Calculated properties

1. orthorhombic distrontium cerate (Sr₂CeO₄) (Pbam): r2SCAN+U crystal density 5.51 g/cm^3, formation energy ΔEcp relative to the most competing phases -36 meV per atom